Relaxed structures from a DFT study of Zr on Al's site next to interstitial N in AlN (P63mc)

They can include metastable forms and reference structures, such as a clean host or a free molecule. Learned potentials proposed many of the starting structures, and made any amorphous part.

A periodic cell (Al149N151Zr, charge +1, net moment 1 μB), relaxed in HSE06:
301
Lattice="15.5237 0 0 -7.7618 13.4439 0 0 0 14.9044" pbc="T T T"
Al 0.001 1.795 0
Al 6.21 1.796 0
Al 9.302 1.87 0.005
Al 1.508 9.777 0.004
Al 4.704 9.787 0.006
Al -0.072 12.543 0.001
Al -6.189 12.551 0
Al -3.123 12.551 0
N 2.914 13.181 1.667
N 3.144 11.876 1.784
N -0.01 1.783 1.899
N 3.104 1.787 1.896
N 6.215 1.785 1.899
N 9.26 1.926 1.906
N 12.444 1.877 1.904
N -1.534 4.5 1.895
N 1.553 4.466 1.895
N 4.655 4.467 1.895
N 7.736 4.515 1.894
N 10.868 4.509 1.901
N -0.009 7.136 1.896
N 3.105 7.137 1.894
N 6.218 7.138 1.895
N -3.101 7.178 1.896
N 9.313 7.179 1.897
N 1.503 9.74 1.897
N 4.711 9.735 1.899
N -4.656 9.865 1.895
N -1.554 9.855 1.898
N 7.765 9.856 1.899
N -6.207 12.55 1.898
N -3.106 12.549 1.898
N 0.014 12.53 1.901
N 6.192 12.533 1.9
Al 1.552 0.897 2.484
Al 4.657 0.897 2.483
Al 7.777 0.907 2.489
Al 13.956 0.901 2.493
Al 0.001 3.581 2.483
Al 3.105 3.577 2.483
Al 6.208 3.583 2.482
Al 9.28 3.68 2.499
Al 12.444 3.657 2.494
Al -1.556 6.275 2.49
Al 1.549 6.254 2.483
Al 4.661 6.254 2.483
Al 7.764 6.283 2.491
Al 10.868 6.299 2.485
Al -0.042 8.901 2.498
Al 3.107 8.915 2.487
Al 6.253 8.899 2.498
Al -3.111 8.967 2.483
Al 9.323 8.968 2.484
Al 1.433 11.477 2.535
Al -1.568 11.646 2.488
Al 7.78 11.648 2.487
Al -4.656 11.653 2.486
Al 10.842 1.254 2.603
Al 4.799 11.464 2.551
N 1.552 0.897 4.38
N 4.659 0.897 4.38
N 7.772 0.898 4.389
N 10.867 0.935 4.429
N 13.963 0.897 4.391
N -0.002 3.584 4.38
N 3.105 3.582 4.38
N 6.213 3.585 4.38
N 9.314 3.605 4.396
N 12.42 3.599 4.391
N -1.554 6.278 4.386
N 1.551 6.269 4.381
N 4.66 6.27 4.381
N 7.765 6.28 4.387
N 10.868 6.286 4.382
N -3.104 8.968 4.38
N -0.004 8.957 4.393
N 3.107 8.958 4.387
N 6.217 8.957 4.394
N 9.317 8.968 4.381
N 1.554 11.643 4.387
N 4.667 11.641 4.401
N -4.655 11.654 4.381
N -1.547 11.653 4.383
N 7.76 11.654 4.383
Al 0.004 1.794 4.967
Al 3.106 1.792 4.967
Al 6.208 1.795 4.965
Al 9.296 1.818 5.008
Al 12.437 1.816 5.007
Al -1.545 4.489 4.975
Al 1.554 4.477 4.968
Al 4.657 4.477 4.967
Al 7.754 4.492 4.978
Al 10.868 4.5 4.978
Al -3.104 7.177 4.972
Al 0.001 7.162 4.975
Al 3.106 7.157 4.968
Al 6.21 7.163 4.977
Al 9.316 7.178 4.972
Al 1.554 9.841 4.989
Al 4.66 9.838 4.995
Al -4.655 9.862 4.969
Al -1.555 9.859 4.972
Al 7.768 9.859 4.973
Al -6.206 12.551 4.968
Al -3.105 12.551 4.968
Al -0.002 12.552 4.98
Al 3.108 12.555 4.969
Al 6.219 12.553 4.988
N 0.003 1.794 6.862
N 3.106 1.792 6.863
N 6.209 1.794 6.861
N 9.314 1.8 6.893
N 12.422 1.799 6.893
N -1.548 4.484 6.868
N 1.554 4.479 6.864
N 4.657 4.48 6.864
N 7.759 4.486 6.87
N 10.868 4.49 6.869
N -3.103 7.175 6.866
N 0.003 7.168 6.868
N 3.106 7.166 6.862
N 6.208 7.169 6.869
N 9.315 7.175 6.867
N -4.656 9.862 6.864
N -1.552 9.86 6.865
N 1.554 9.862 6.88
N 4.658 9.86 6.884
N 7.765 9.861 6.866
N -6.208 12.55 6.863
N -3.103 12.55 6.863
N 0.007 12.547 6.875
N 6.208 12.548 6.881
N 3.106 12.552 6.869
Al 4.657 0.898 7.45
Al -4.655 11.653 7.449
Al -1.556 11.65 7.449
Al 1.555 0.898 7.45
Al 7.754 0.901 7.454
Al 10.868 0.898 7.47
Al 13.982 0.901 7.456
Al 0.004 3.586 7.452
Al 3.106 3.584 7.451
Al 6.208 3.586 7.452
Al 9.314 3.601 7.457
Al 12.421 3.601 7.457
Al -1.552 6.277 7.453
Al 1.554 6.269 7.452
Al 4.657 6.269 7.452
Al 7.764 6.278 7.454
Al 10.868 6.283 7.455
Al -3.105 8.965 7.453
Al -0.005 8.959 7.45
Al 3.106 8.952 7.453
Al 6.218 8.959 7.453
Al 9.318 8.966 7.453
Al 1.558 11.654 7.468
Al 4.655 11.654 7.469
Al 7.77 11.65 7.452
N 1.555 0.898 9.347
N 4.658 0.898 9.347
N 7.754 0.901 9.342
N 13.982 0.901 9.344
N 0.002 3.586 9.348
N 3.106 3.584 9.348
N 6.209 3.585 9.348
N 9.315 3.598 9.346
N 12.42 3.598 9.346
N -1.553 6.276 9.346
N 1.554 6.271 9.347
N 4.658 6.271 9.348
N 7.765 6.277 9.347
N 10.868 6.28 9.349
N -3.105 8.965 9.348
N -0.006 8.959 9.343
N 3.106 8.952 9.343
N 6.218 8.96 9.344
N 9.317 8.965 9.348
N -1.557 11.65 9.342
N 7.77 11.65 9.344
N -4.656 11.653 9.345
N 10.868 0.89 9.383
N 1.56 11.655 9.383
N 4.652 11.656 9.382
Al 0.008 1.797 9.937
Al 3.106 1.793 9.934
Al 6.204 1.797 9.937
Al 9.298 1.809 9.915
Al 12.438 1.809 9.915
Al -1.547 4.487 9.932
Al 1.555 4.48 9.935
Al 4.657 4.48 9.935
Al 7.759 4.487 9.932
Al 10.868 4.491 9.934
Al -3.104 7.173 9.933
Al 0 7.165 9.929
Al 3.106 7.16 9.935
Al 6.211 7.166 9.93
Al 9.316 7.174 9.934
Al 1.551 9.837 9.916
Al 4.661 9.839 9.917
Al -4.656 9.861 9.933
Al -1.555 9.859 9.931
Al 7.767 9.859 9.933
Al -6.203 12.55 9.931
Al -3.108 12.55 9.931
Al -0.019 12.557 9.918
Al 6.23 12.557 9.919
Al 3.106 12.549 9.978
N 0.006 1.795 11.836
N 3.106 1.793 11.832
N 6.207 1.795 11.836
N 9.287 1.818 11.801
N 12.449 1.819 11.8
N -1.543 4.488 11.826
N 1.555 4.478 11.832
N 4.657 4.478 11.832
N 7.755 4.489 11.825
N 10.868 4.488 11.83
N -3.103 7.173 11.83
N 0.001 7.16 11.823
N 3.106 7.162 11.834
N 6.211 7.161 11.824
N 9.315 7.174 11.83
N 1.547 9.823 11.806
N 4.664 9.825 11.807
N -4.656 9.862 11.831
N -1.552 9.86 11.83
N 7.764 9.86 11.831
N -6.201 12.552 11.828
N -3.111 12.552 11.827
N -0.031 12.561 11.808
N 6.242 12.561 11.809
N 3.104 12.545 11.97
Al 10.869 1.001 12.342
Al 1.466 11.599 12.337
Al 4.745 11.601 12.345
Al 1.557 0.898 12.418
Al 4.655 0.898 12.418
Al 7.759 0.905 12.413
Al 13.978 0.904 12.412
Al 0.003 3.588 12.417
Al 3.106 3.584 12.417
Al 6.209 3.588 12.417
Al 9.306 3.609 12.412
Al 12.429 3.608 12.412
Al -1.553 6.275 12.413
Al 1.551 6.267 12.416
Al 4.66 6.268 12.416
Al 7.764 6.276 12.413
Al 10.867 6.282 12.417
Al -0.014 8.941 12.411
Al 3.107 8.949 12.41
Al 6.224 8.943 12.412
Al -3.107 8.963 12.416
Al 9.319 8.963 12.417
Al -4.656 11.653 12.416
Al -1.574 11.651 12.415
Al 7.785 11.651 12.415
N 10.87 1.122 14.204
N 1.358 11.533 14.23
N 4.849 11.541 14.233
N 1.552 0.898 14.318
N 4.66 0.897 14.318
N 7.78 0.893 14.324
N 13.957 0.893 14.324
N 0 3.584 14.318
N 3.106 3.582 14.315
N 6.211 3.585 14.317
N 9.299 3.638 14.306
N 12.435 3.636 14.309
N -1.557 6.277 14.309
N 1.551 6.267 14.316
N 4.66 6.267 14.315
N 7.768 6.279 14.307
N 10.867 6.29 14.314
N -0.032 8.92 14.305
N 6.242 8.923 14.305
N -3.111 8.963 14.313
N 3.107 8.964 14.317
N 9.322 8.963 14.314
N -1.594 11.646 14.315
N 7.805 11.646 14.315
N -4.656 11.652 14.314
Zr 3.088 12.517 14.627
Al 3.106 1.794 14.903
Al 12.434 1.868 14.901
Al -1.54 4.501 14.901
Al 1.556 4.474 14.902
Al 4.656 4.474 14.903
Al 7.75 4.503 14.901
Al 10.866 4.506 14.897
Al -0.01 7.145 14.903
Al 6.22 7.148 14.902
Al -3.104 7.175 14.899
Al 3.106 7.152 14.902
Al 9.315 7.175 14.899
Al -1.563 9.849 14.898
Al 7.774 9.85 14.898
Al -4.656 9.861 14.9
Al 6.28 12.54 14.902

A periodic cell (Al149N151Zr), relaxed in HSE06:
301
Lattice="15.5237 0 0 -7.7618 13.4439 0 0 0 14.9044" pbc="T T T"
Al 0.002 1.794 0.007
Al 3.103 1.796 0.003
Al 6.206 1.795 0.003
Al 9.291 1.863 -0.001
Al 12.44 1.861 0.021
Al -1.541 4.499 0.002
Al 1.555 4.48 0.003
Al 4.654 4.481 0.002
Al 7.75 4.499 0.002
Al -0.009 7.151 0.002
Al 3.104 7.167 0.007
Al 6.22 7.154 0.005
Al 1.503 9.807 0.021
Al 4.704 9.791 0.025
Al 7.778 9.85 -0.001
Al -6.19 12.547 0.005
Al -3.126 12.549 0.002
Al -0.072 12.533 -0.001
Al 6.292 12.541 0.025
N 2.939 11.799 1.788
N 3.67 13.066 1.788
N 0.008 1.792 1.901
N 3.109 1.794 1.899
N 6.214 1.79 1.902
N 9.302 1.831 1.901
N 12.494 1.938 1.906
N -1.526 4.514 1.898
N 1.559 4.478 1.899
N 4.658 4.477 1.899
N 7.754 4.487 1.899
N 10.866 4.499 1.903
N -0.015 7.131 1.898
N 6.227 7.142 1.901
N -3.105 7.17 1.9
N 3.11 7.164 1.901
N 9.317 7.167 1.898
N 1.465 9.721 1.906
N 4.74 9.776 1.904
N 7.793 9.841 1.899
N -4.653 9.858 1.898
N -1.567 9.851 1.903
N -6.176 12.547 1.901
N -0.039 12.539 1.901
N 6.323 12.518 1.904
N -3.114 12.551 1.899
Al 1.556 0.894 2.484
Al 4.657 0.898 2.486
Al 7.768 0.893 2.493
Al 13.964 0.882 2.474
Al 10.923 1.149 2.547
Al 0.004 3.584 2.484
Al 3.107 3.584 2.485
Al 6.208 3.585 2.486
Al 9.302 3.621 2.492
Al 12.454 3.668 2.504
Al -1.555 6.275 2.495
Al 1.555 6.271 2.484
Al 4.662 6.272 2.484
Al 7.77 6.269 2.492
Al 10.866 6.285 2.488
Al -0.055 8.891 2.504
Al 6.257 8.925 2.498
Al -3.114 8.958 2.488
Al 3.114 8.976 2.474
Al 9.33 8.954 2.488
Al 1.361 11.477 2.547
Al -4.649 11.647 2.492
Al -1.59 11.644 2.492
Al 4.719 11.616 2.457
Al 7.819 11.629 2.498
N 1.554 0.895 4.383
N 4.656 0.896 4.383
N 7.761 0.897 4.392
N 10.858 0.933 4.411
N 13.965 0.896 4.382
N 0 3.587 4.384
N 3.105 3.585 4.383
N 6.209 3.586 4.383
N 9.312 3.594 4.39
N 12.421 3.605 4.401
N -1.556 6.276 4.392
N 1.551 6.274 4.384
N 4.659 6.274 4.383
N 7.766 6.273 4.389
N 10.866 6.278 4.386
N -3.109 8.961 4.386
N -0.016 8.951 4.401
N 3.102 8.969 4.382
N 6.224 8.955 4.397
N 9.321 8.959 4.386
N -4.655 11.648 4.389
N -1.561 11.649 4.39
N 1.517 11.641 4.411
N 7.776 11.643 4.397
N 4.657 11.651 4.366
Al 3.101 12.55 4.939
Al -0.001 1.791 4.96
Al 3.103 1.794 4.968
Al 6.204 1.796 4.969
Al 9.301 1.806 4.992
Al 12.43 1.807 4.986
Al -1.545 4.487 4.98
Al 1.554 4.481 4.967
Al 4.655 4.483 4.968
Al 7.757 4.485 4.974
Al 10.865 4.491 4.978
Al -3.106 7.171 4.976
Al -0.001 7.161 4.98
Al 3.106 7.172 4.96
Al 6.211 7.166 4.974
Al 9.315 7.171 4.974
Al 1.546 9.842 4.986
Al -4.657 9.858 4.974
Al -1.561 9.856 4.978
Al 4.661 9.861 4.956
Al 7.771 9.854 4.976
Al -6.205 12.549 4.974
Al 6.21 12.543 4.956
Al -3.111 12.55 4.974
Al -0.018 12.552 4.992
N 0.001 1.794 6.859
N 3.104 1.794 6.866
N 6.204 1.796 6.865
N 9.309 1.797 6.885
N 12.419 1.796 6.88
N -1.549 4.483 6.873
N 1.553 4.481 6.865
N 4.655 4.482 6.866
N 7.758 4.483 6.869
N 10.864 4.486 6.872
N -3.106 7.171 6.871
N 0 7.166 6.873
N 3.105 7.169 6.859
N 6.208 7.167 6.869
N 9.314 7.17 6.87
N -4.657 9.859 6.87
N -1.557 9.859 6.872
N 1.549 9.858 6.88
N 4.657 9.863 6.863
N 7.766 9.857 6.87
N 6.206 12.546 6.863
N -6.207 12.55 6.869
N -3.108 12.551 6.869
N -0.006 12.55 6.885
N 3.1 12.55 6.853
Al 13.976 0.896 7.444
Al 3.108 8.959 7.444
Al 6.211 8.962 7.444
Al 4.651 11.655 7.45
Al 7.763 11.651 7.444
Al 1.552 0.899 7.45
Al 4.654 0.899 7.453
Al 7.752 0.902 7.456
Al 10.865 0.893 7.456
Al 0.003 3.584 7.452
Al 3.104 3.586 7.452
Al 6.205 3.587 7.453
Al 9.312 3.593 7.456
Al 12.419 3.592 7.453
Al -1.553 6.274 7.457
Al 1.555 6.272 7.452
Al 4.655 6.273 7.45
Al 7.761 6.275 7.454
Al 10.866 6.277 7.457
Al -3.108 8.962 7.457
Al -0.006 8.959 7.453
Al 9.315 8.962 7.456
Al -1.561 11.65 7.456
Al -4.659 11.652 7.454
Al 1.555 11.655 7.456
N 1.552 0.899 9.348
N 7.752 0.902 9.346
N 13.978 0.899 9.338
N 0.002 3.585 9.349
N 3.104 3.585 9.35
N 9.312 3.594 9.348
N 12.418 3.592 9.346
N -1.554 6.275 9.35
N 1.554 6.273 9.349
N 4.655 6.273 9.348
N 7.762 6.275 9.348
N -0.006 8.96 9.346
N 3.105 8.956 9.338
N 6.213 8.96 9.34
N -1.561 11.649 9.348
N -4.658 11.651 9.348
N 7.765 11.65 9.34
N 4.654 0.898 9.35
N 10.865 0.891 9.369
N 6.207 3.587 9.35
N 10.866 6.276 9.352
N -3.107 8.962 9.352
N 9.316 8.962 9.351
N 1.557 11.656 9.369
N 4.65 11.656 9.365
Al 0.003 1.794 9.937
Al 3.103 1.794 9.937
Al 6.203 1.797 9.939
Al 9.301 1.803 9.92
Al 12.431 1.801 9.918
Al -1.549 4.483 9.932
Al 1.553 4.481 9.937
Al 4.655 4.483 9.937
Al 7.757 4.485 9.934
Al 10.866 4.485 9.935
Al -3.105 7.171 9.937
Al 0 7.167 9.932
Al 3.105 7.167 9.937
Al 6.209 7.168 9.93
Al 9.314 7.171 9.936
Al 1.551 9.844 9.918
Al 4.658 9.845 9.918
Al -4.658 9.859 9.936
Al -1.556 9.857 9.935
Al 7.763 9.859 9.929
Al -6.208 12.549 9.93
Al -3.11 12.55 9.934
Al -0.015 12.554 9.92
Al 6.222 12.554 9.918
Al 3.104 12.548 9.97
N 0.002 1.794 11.836
N 3.103 1.795 11.834
N 6.204 1.796 11.837
N 9.29 1.812 11.809
N 12.44 1.81 11.807
N -1.545 4.485 11.826
N 1.553 4.481 11.834
N 4.655 4.482 11.834
N 7.754 4.487 11.829
N 10.866 4.484 11.831
N -3.105 7.17 11.831
N 0 7.162 11.826
N 3.105 7.168 11.836
N 6.209 7.163 11.825
N 9.314 7.17 11.831
N 1.548 9.832 11.807
N 4.662 9.833 11.809
N -4.657 9.86 11.831
N -1.555 9.858 11.831
N 7.764 9.858 11.826
N -6.203 12.551 11.825
N -3.113 12.552 11.829
N -0.029 12.559 11.809
N 6.235 12.557 11.809
N 3.105 12.547 11.937
Al 1.553 0.896 12.421
Al 4.652 0.898 12.421
Al 7.756 0.9 12.415
Al 13.974 0.899 12.42
Al 10.865 0.977 12.368
Al 0.001 3.587 12.421
Al 3.104 3.586 12.421
Al 6.206 3.589 12.421
Al 9.306 3.602 12.416
Al 12.427 3.6 12.416
Al -1.553 6.274 12.416
Al 1.552 6.272 12.421
Al 4.658 6.273 12.421
Al 7.761 6.276 12.417
Al 10.867 6.277 12.42
Al -0.009 8.948 12.416
Al 6.22 8.949 12.414
Al -3.107 8.961 12.42
Al 3.104 8.959 12.42
Al 9.316 8.962 12.418
Al -1.571 11.65 12.416
Al 1.482 11.612 12.368
Al 4.725 11.612 12.361
Al 7.779 11.649 12.414
Al -4.659 11.651 12.417
N 10.86 1.114 14.236
N 1.36 11.548 14.236
N 4.841 11.546 14.247
N 1.554 0.896 14.319
N 4.655 0.898 14.32
N 7.767 0.893 14.324
N 13.962 0.893 14.325
N 0.002 3.586 14.319
N 3.105 3.585 14.318
N 6.208 3.586 14.32
N 9.297 3.633 14.313
N 12.436 3.632 14.306
N -1.556 6.276 14.309
N 1.553 6.272 14.319
N 4.658 6.273 14.319
N 7.766 6.276 14.312
N 10.867 6.283 14.315
N -0.032 8.924 14.306
N 6.243 8.926 14.306
N -3.112 8.958 14.315
N 3.103 8.973 14.325
N 9.324 8.957 14.313
N -4.657 11.647 14.312
N -1.602 11.643 14.313
N 7.81 11.641 14.306
Zr 3.132 12.532 14.767
Al 10.871 4.497 14.901
Al -3.104 7.17 14.903
Al 9.316 7.17 14.902
Al -1.564 9.848 14.901
Al -4.656 9.857 14.902

A periodic cell (Al149N151Zr, charge -2), relaxed in HSE06:
301
Lattice="15.5237 0 0 -7.7618 13.4439 0 0 0 14.9044" pbc="T T T"
Al 0.03 1.796 0.009
Al 3.059 1.802 0.01
Al -1.531 4.514 0.012
Al 1.548 4.484 0.012
Al 4.626 4.515 0.01
Al -0.018 7.134 0.012
Al 3.116 7.142 0.009
Al 6.222 7.147 0.003
Al -3.104 7.17 -0.001
Al -6.183 12.548 0.003
Al 6.018 1.903 0.078
Al 12.587 1.904 0.072
Al 1.539 9.657 0.072
N 0.011 1.797 1.912
N 3.08 1.802 1.913
N 9.314 1.779 1.856
N -1.541 4.492 1.914
N 1.548 4.483 1.913
N 4.636 4.497 1.913
N 7.752 4.478 1.897
N 10.87 4.475 1.895
N -3.103 7.169 1.902
N -0.004 7.154 1.914
N 3.106 7.158 1.912
N 6.21 7.164 1.906
N 9.315 7.168 1.898
N 4.664 9.85 1.901
N -4.655 9.859 1.898
N -1.546 9.859 1.895
N 7.768 9.855 1.9
N -6.204 12.55 1.906
N 6.22 12.546 1.901
N -3.106 12.557 1.897
N 0.012 12.554 1.856
N 6.132 1.837 1.972
N 12.477 1.823 1.964
N 1.555 9.793 1.964
N 3.106 12.547 1.979
Al 7.739 0.909 2.398
Al 9.31 3.559 2.444
Al -1.532 11.668 2.444
Al 1.55 0.895 2.5
Al 4.626 0.898 2.508
Al 10.871 0.931 2.461
Al 13.993 0.893 2.512
Al 0 3.587 2.499
Al 3.098 3.589 2.5
Al 6.193 3.611 2.508
Al 12.427 3.606 2.506
Al -1.555 6.275 2.499
Al 1.551 6.272 2.499
Al 4.656 6.276 2.5
Al 7.766 6.265 2.479
Al 10.866 6.266 2.475
Al -0.014 8.944 2.506
Al 3.119 8.945 2.512
Al -3.098 8.966 2.475
Al 6.218 8.957 2.486
Al 9.321 8.958 2.481
Al 1.524 11.629 2.461
Al 4.671 11.643 2.498
Al 7.771 11.647 2.486
Al -4.647 11.651 2.479
N 7.753 0.901 4.341
N 1.549 0.895 4.396
N 4.636 0.893 4.398
N 10.871 0.908 4.37
N 13.982 0.889 4.403
N -0.001 3.585 4.398
N 3.101 3.587 4.398
N 6.202 3.604 4.398
N 9.312 3.587 4.36
N 12.422 3.598 4.398
N -1.554 6.274 4.395
N 1.552 6.274 4.398
N 4.656 6.277 4.396
N 7.764 6.277 4.379
N 10.866 6.275 4.377
N -3.106 8.961 4.377
N -0.01 8.953 4.398
N 3.116 8.956 4.403
N 6.215 8.96 4.385
N 9.316 8.961 4.38
N -4.659 11.648 4.379
N 1.544 11.642 4.37
N 4.67 11.644 4.391
N 7.766 11.648 4.385
N -1.555 11.652 4.36
Al 6.207 1.793 4.939
Al 9.305 1.79 4.936
Al -0.002 12.556 4.936
Al 3.099 12.551 4.934
Al 0.001 1.792 4.986
Al 3.099 1.793 4.985
Al 12.418 1.795 4.961
Al -1.553 4.484 4.984
Al 1.55 4.482 4.983
Al 4.653 4.485 4.985
Al 7.765 4.481 4.96
Al 10.86 4.481 4.96
Al -3.108 7.172 4.969
Al -0.003 7.169 4.984
Al 3.105 7.169 4.986
Al 6.213 7.168 4.973
Al 9.316 7.168 4.965
Al -4.655 9.858 4.965
Al -1.556 9.865 4.96
Al 1.55 9.858 4.961
Al 4.663 9.856 4.981
Al 7.766 9.856 4.969
Al -6.206 12.545 4.973
Al -3.103 12.545 4.96
Al 6.215 12.543 4.981
N 6.203 1.796 6.839
N 9.312 1.795 6.837
N -0.004 12.548 6.837
N 3.107 12.546 6.837
N 0 1.794 6.878
N 3.099 1.795 6.877
N 12.419 1.793 6.857
N -1.553 4.483 6.878
N 1.549 4.483 6.877
N 4.652 4.484 6.877
N 7.758 4.485 6.854
N 10.867 4.485 6.854
N -3.107 7.171 6.866
N -0.002 7.169 6.878
N 3.103 7.169 6.878
N 6.209 7.169 6.868
N 9.314 7.17 6.863
N -4.658 9.858 6.863
N -1.556 9.856 6.854
N 1.551 9.858 6.857
N 4.66 9.855 6.872
N 7.765 9.857 6.865
N -6.209 12.548 6.868
N -3.11 12.548 6.854
N 6.214 12.547 6.872
Al 4.663 0.898 7.449
Al 7.756 0.899 7.425
Al 10.861 0.892 7.438
Al 6.21 3.579 7.449
Al 9.312 3.586 7.433
Al -1.555 11.652 7.433
Al 1.553 11.658 7.438
Al 4.652 11.654 7.449
Al 1.551 0.896 7.464
Al 13.963 0.9 7.458
Al -0.003 3.586 7.466
Al 3.102 3.586 7.465
Al 12.412 3.581 7.454
Al -1.556 6.275 7.462
Al 1.55 6.275 7.466
Al 4.657 6.275 7.464
Al 7.763 6.27 7.453
Al 10.866 6.271 7.454
Al -3.103 8.964 7.454
Al 0 8.97 7.454
Al 3.098 8.967 7.458
Al 6.212 8.961 7.456
Al 9.317 8.961 7.455
Al 7.764 11.65 7.456
Al -4.654 11.652 7.453
N 4.659 0.899 9.344
N 7.754 0.901 9.301
N 10.86 0.889 9.326
N 13.964 0.901 9.349
N 6.207 3.582 9.344
N 9.312 3.606 9.312
N 12.413 3.581 9.347
N 7.762 6.276 9.346
N 10.867 6.276 9.348
N -3.106 8.961 9.348
N 0 8.969 9.347
N 3.097 8.966 9.349
N 6.216 8.958 9.348
N -1.572 11.643 9.312
N 4.666 11.646 9.34
N 7.769 11.648 9.348
N -4.659 11.65 9.346
N 1.555 11.66 9.326
N 1.549 0.897 9.357
N -0.002 3.586 9.357
N 3.1 3.587 9.356
N -1.555 6.275 9.356
N 1.55 6.275 9.357
N 4.655 6.276 9.357
N 9.316 8.961 9.351
Al -0.009 1.793 9.946
Al 3.11 1.792 9.943
Al 9.3 1.803 9.906
Al -1.561 4.477 9.943
Al 1.549 4.483 9.948
Al 4.66 4.477 9.943
Al 7.76 4.476 9.934
Al 10.861 4.476 9.938
Al -3.107 7.171 9.943
Al -0.001 7.179 9.943
Al 3.1 7.177 9.946
Al 6.211 7.166 9.941
Al 9.314 7.166 9.94
Al -4.654 9.86 9.94
Al -1.551 9.866 9.938
Al 4.655 9.851 9.928
Al 7.764 9.857 9.94
Al -6.206 12.547 9.941
Al -3.102 12.552 9.934
Al -0.017 12.554 9.906
Al 6.215 12.552 9.928
Al 6.227 1.782 9.965
Al 12.393 1.783 9.963
Al 1.548 9.886 9.963
Al 3.107 12.546 9.956
N 9.286 1.88 11.741
N -0.09 12.528 11.741
N -0.007 1.795 11.839
N 3.099 1.798 11.834
N 6.219 1.787 11.844
N 12.39 1.783 11.841
N -1.555 4.481 11.834
N 1.547 4.484 11.842
N 4.649 4.483 11.834
N 7.744 4.497 11.827
N 10.871 4.494 11.832
N -3.107 7.171 11.839
N -0.001 7.172 11.834
N 3.099 7.174 11.839
N 6.212 7.163 11.835
N 9.314 7.169 11.837
N -1.561 9.848 11.832
N 4.672 9.822 11.817
N -4.657 9.859 11.837
N 1.546 9.888 11.841
N 7.768 9.855 11.837
N -6.203 12.548 11.835
N 3.176 12.506 11.831
N -3.128 12.555 11.827
N 6.249 12.552 11.817
Al 1.55 0.899 12.419
Al 4.673 0.907 12.43
Al 13.942 0.901 12.425
Al -0.007 3.585 12.425
Al 3.103 3.586 12.424
Al 6.208 3.566 12.43
Al 9.302 3.596 12.402
Al 12.41 3.565 12.43
Al -1.553 6.274 12.419
Al 1.548 6.279 12.425
Al 4.653 6.274 12.419
Al 7.76 6.267 12.426
Al 10.869 6.27 12.428
Al 6.218 8.948 12.423
Al -3.1 8.962 12.428
Al 0.012 8.98 12.43
Al 3.085 8.985 12.425
Al 9.321 8.959 12.424
Al 4.714 11.618 12.358
Al -4.653 11.655 12.426
Al -1.568 11.656 12.402
Al 7.778 11.651 12.423
Al 10.719 0.889 12.521
Al 1.484 11.783 12.52
Al 7.85 0.845 12.561
N 9.277 0.021 13.593
N 4.818 11.558 14.248
N 1.546 0.892 14.318
N 4.562 0.914 14.327
N 14.04 0.895 14.33
N 0.006 3.59 14.33
N 3.087 3.595 14.329
N 9.299 3.575 14.297
N 6.146 3.658 14.327
N 12.475 3.656 14.327
N -1.556 6.275 14.317
N 1.551 6.266 14.33
N 4.657 6.282 14.318
N 7.77 6.262 14.324
N 10.869 6.266 14.325
N -0.034 8.878 14.327
N 3.14 8.903 14.33
N 6.244 8.927 14.322
N -3.097 8.964 14.325
N 9.329 8.954 14.322
N -4.643 11.65 14.324
N 7.809 11.639 14.322
N -1.552 11.669 14.297
N 11.106 1.163 14.402
N 1.441 11.31 14.402
N 7.455 1.073 14.464
Al 9.262 1.677 14.773
Zr 3.041 12.584 14.756
Al 0.074 12.651 14.773
Al 10.86 4.446 14.89
Al 7.753 4.451 14.894
Al 9.319 7.157 14.902
Al 4.69 9.808 14.899
Al 7.779 9.849 14.902
Al -4.644 9.86 14.902
Al -1.525 9.881 14.89
Al 6.27 12.543 14.899
Al -3.083 12.57 14.894
